- PtSn4 (Ccce): DFT-r2SCAN bulk elastic modulus 70 GPa
- NiCrTe4 (C2/m): DFT-r2SCAN bulk elastic modulus 30 GPa
- Zr8C5 (R-3m), NSP calculation: DFT-r2SCAN bulk elastic modulus 159 GPa
- NaCu4S4 (P-3m1): DFT-r2SCAN bulk elastic modulus 66 GPa
- Ba2LaAg5S6 (C2/m): DFT-r2SCAN bulk elastic modulus 55 GPa
- PtSbTe (P2_13): r²SCAN+rVV10 bulk elastic modulus 105 GPa
- orthorhombic GdVO3: r²SCAN+U bulk elastic modulus 194 GPa
- Hf2InC MAX phase (P6_3/mmc): r²SCAN+rVV10 bulk elastic modulus 143 GPa